Computed values

[ωB97M-V//r2SCAN+rVV10] amorphous SiO2 surface with an OH density of 4.1 nm⁻², reaction O-H* + HfCp(NMe2)3 → O-Hf(C5H5)(NMe2)2* + HNMe2 (HfCp(NMe2)3 = (cyclopentadienyl)tris(dimethylamido)hafnium) at a full inhibitor layer of butylphosphonic acid (bound by BuPO3H2 + OH* → PC4H10O3* + H2O; 3.4 per nm²), supercell area of 1.45 nm² (remark: not checked against measurements; from a constrained structure, not a true saddle; one patch of a glass that a learned potential made; the slab has a lower form; the true top may be higher): transition-state energy (relative to the separated reactants) = 0.99 eV, activation barrier (from the adsorbed state) = 1.94 eV, shift of the transition-state energy by the inhibitor (inhibited less uninhibited surface, each at its best site) = 2.71 eV
[r2SCAN+rVV10] clean (0001) facet of Ru, reaction RuCpEt(CO)2 → C9H9O2Ru* + H* (by C-H scission; RuCpEt(CO)2 = dicarbonyl(cyclopentadienyl)(ethyl)ruthenium) at a full inhibitor layer of aniline (bound by aniline → C6H6N* + ½ H2; 1.9 per nm²), supercell area of 1.57 nm² (remark: not checked against measurements; a higher saddle may lie on the way; an unconfirmed saddle): transition-state energy (relative to the separated reactants) = -1.44 eV, activation barrier (from the adsorbed state) = 0.50 eV, shift of the transition-state energy by the inhibitor (inhibited less uninhibited surface, each at its best site) = 1.60 eV